## Pt3Cu17AuZn3 (C2)
rev-vdW-DF2 results
electronic density of states near the Fermi level (within about 0.4 eV): 0.346 states/eV per atom

## Sc3RuGa2Al3 (P31m), neutral Al vacancy, 27-atom cell
hybrid DFT (HSE06) results
electronic density of states near the Fermi level (within about 0.4 eV): 0.435 states/eV per atom

## Ga₂Fe₃Nb (P3̄m1)
DFT (PBEsol) results
electronic density of states near the Fermi level (within about 0.4 eV): 0.730 states/eV per atom
spin polarization near E_F: -32.21 %
arithmetic mean of the Voigt and Reuss shear moduli: 106.2 GPa
VRH Young's modulus: 274.3 GPa
elastic constant C11: 373.0 GPa
elastic constant C12: 152.5 GPa

## Pd₁₂Mn₃Sb (P4/mmm), neutral antimony-on-manganese antisite defect (site 2 of 2), 32 atoms/cell
r²SCAN+rVV10 results
electronic density of states near the Fermi level (within about 0.4 eV): 0.604 states/eV per atom
spin polarization near E_F: -7.91 %
total spin magnetic moment of the cell: 24.22 μ_B
largest on-site spin moment: 4.345 μ_B